DFT results

Calculations on thermal ALD of Mo on Mo(110) from Mo(PhMe)2, then NH3, then H2 (doses: 10 Pa for 2 s then 100 Pa for 10 s then 100 Pa for 10 s, with 5 s purges) with a mean-field microkinetic model on rev-vdW-DF2 (worse than guessing on published processes) (remark: this model missed its lab check; the model has no sink for the precursor's carbon, so any that stays limits growth; no growth of Mo, with solid MoC favoured; that may be false, as this functional puts deposition too far uphill) yield a net Mo growth per cycle at 200 °C of 0.00 atoms/nm², a net Mo growth per cycle at 300 °C of 0.00 atoms/nm² and a net Mo growth per cycle at 400 °C of 0.038 atoms/nm².